DFT results

Crystal	Space group	Case	Theory	Remark	Energy difference ΔE with respect to the unstrained lattice [meV per atom]	Uniaxial stress (+ tensile, − compressive) [GPa]
Ga2 S1 Se1	Cm	-3% strain applied along the [100] axis	PET-OMat-S+D3(BJ) (machine-learned potential)	doubtful: it relaxed to a cell whose proportions differ from the given one's by over 8%	3.843	-1.662
CsPbBr3	P4/mbm	-2% uniaxial strain along [001]	PET-MAD-S 1.6 (machine-learned potential)	-	2.237	-0.879